* FePtSb2Ti2 in Fdd2, arsenic-for-antimony substitution, site fraction 1/8: MACE-MPA-0+D3(BJ) (machine-learned potential) substitution energy 0.03 eV
* Pb3TeZr5 in P6_3/mcm, hafnium-for-zirconium substitution (8-fold site), site fraction 1/20: r2SCAN substitution energy 0.48 eV
* MgPPt5 in P4/mmm, silver-for-magnesium substitution, site fraction 1/4: SevenNet-0 (machine-learned potential) substitution energy 2.69 eV
* ordered Cd0.5Hg0.25Zn0.25Se in Amm2, aluminum-for-cadmium substitution, site fraction 1/8: optPBE-vdW (remark: doubtful: it includes the strain energy of another functional's geometry) substitution energy -0.29 eV
* BS2 in P21/c, C substituting for B (site 2 of 2), 1 in 8: rVV10 substitution energy 3.00 eV
* AgMg4Pt2 in R-3m, nickel-for-silver substitution, site fraction 1/4: TM (remark: doubtful: it includes the strain energy of another functional's geometry) substitution energy 0.44 eV
* cadmium diarsenide in I4_122, copper-for-arsenic substitution, site fraction 1/16: r2SCAN substitution energy 1.76 eV
* HgP2 in P4_32_12, antimony-for-phosphorus substitution (next to 2 P), site fraction 1/32: PET-MAD-S 1.6+D3(BJ) (machine-learned potential) substitution energy 0.60 eV
* YbZn11 in I4_1/amd, cadmium-for-zinc substitution (site 1 of 3), site fraction 1/22: MS1 (remark: doubtful: it includes the strain energy of another functional's geometry) substitution energy 0.09 eV
* HfS3 in P21/m, Zn substituting for Hf, 1 in 12: HSE06+D3(BJ) (remark: doubtful: it includes the strain energy of another functional's geometry) substitution energy 6.45 eV
* Nb5Se4 in I4/m, chlorine-for-selenium substitution, site fraction 1/12: PET-OMat-S (machine-learned potential) substitution energy 0.99 eV
* CuS3ScSn in P2_1/m, lead-for-copper substitution, site fraction 1/6: r2SCAN (remark: doubtful: a label or description may not fit the structure that was computed) substitution energy 1.49 eV
* ordered Pb2SnS1.5Te1.5 in P3m1, gallium-for-tin substitution (next to 3 S and 3 Te), site fraction 1/6: PET-OMat-S (machine-learned potential) substitution energy 0.31 eV
* C4SiTaZr2 in P3m1, phosphorus-for-silicon substitution, site fraction 1/4: rMS-RPBEl (remark: doubtful: it includes the strain energy of another functional's geometry) substitution energy 1.39 eV
* S7TaTeW3 in P1, chlorine-for-sulfur substitution (site 3 of 7), site fraction 1/14: HSE06+D3(BJ) substitution energy -0.12 eV
* CdIn2Se4 in I41/amd, Sn substituting for In, 1 in 8: r2SCAN substitution energy 1.09 eV
* wurtzite-stannite Cu2HgSe4Si, germanium-for-silicon substitution, site fraction 1/4: PBEsol substitution energy 0.41 eV
* HfMoRhZr in P4mm, palladium-for-rhodium substitution, site fraction 1/8: MACE-MPA-0 (machine-learned potential) substitution energy 0.24 eV
* Ge2N4Zr in R3m, iron-for-germanium substitution (3-fold site), site fraction 1/8: LDA (remark: doubtful: it includes the strain energy of another functional's geometry) substitution energy 1.48 eV
* W3Mo in C2/m, Pb substituting for Mo, 1 in 8: r2SCAN+SOC (remark: doubtful: it includes the strain energy of another functional's geometry) substitution energy 2.86 eV
* two-layer pseudowollastonite (calcium metasilicate), gold-for-silicon substitution (site 2 of 2), site fraction 1/6: HSE06 substitution energy 12.30 eV
* Al2NiSr in Cmcm, thallium-for-aluminum substitution, site fraction 1/16: rev-vdW-DF2 (remark: doubtful: it includes the strain energy of another functional's geometry) substitution energy 0.77 eV
* ordered Sn0.5Ge2.5C in Cm, boron-for-carbon substitution (next to 4 Ge), site fraction 1/8: r2SCAN substitution energy -1.28 eV
* ordered LaPd2In0.5Al0.5 in P-3m1, cadmium-for-indium substitution, site fraction 1/4: AM05 (remark: doubtful: it includes the strain energy of another functional's geometry) substitution energy 0.27 eV
* In3SnBi in P-1, Sb substituting for Sn, 1 in 6: r2SCAN+rVV10 (remark: doubtful: it includes the strain energy of another functional's geometry) substitution energy -0.18 eV
* BiO2Y2 in I4/mmm, gallium-for-bismuth substitution, site fraction 1/5: HSE06 substitution energy 1.46 eV
* dititanium carbide in I4_1/amd, zinc-for-titanium substitution, site fraction 1/16: WC (remark: doubtful: it includes the strain energy of another functional's geometry) substitution energy 2.24 eV
* bixbyite indium(III) oxide in Ia-3, nickel-for-indium substitution (site 1 of 2), site fraction 1/16: r2SCAN+rVV10 substitution energy 3.30 eV
* Au8In3 in C2/m, cadmium-for-indium substitution (next to 11 Au and 1 In), site fraction 1/9: PBEsol substitution energy -0.05 eV
* MgTl2MnF6 in Fm-3m, Cl substituting for F, 1 in 18: PBEsol substitution energy 2.44 eV
* ordered Ga0.75Al0.25N in Fmm2, tin-for-aluminum substitution, site fraction 1/4: r2SCAN substitution energy 5.37 eV
* BiInSn in F-43m, thallium-for-indium substitution, site fraction 1/8: r2SCAN substitution energy -0.13 eV